Crystal, Symmetry, Case, Functional, Calculated E_gap [eV]
hexagonal Ge5Si, "P-62m, no. 189", "(10-11) surface plane, 8.8 Å film, hydrogen-capped", hybrid DFT (HSE06), 1.99